DFT results

Task: estimate the r²SCAN result for Sr2HfZrO6 [I4/m] (remark: doubtful: the cell and its end members may not have kept one structure).
Answer: energy of mixing from SrHfO3 and SrZrO3 in the I4/mcm structure 0.131 meV/atom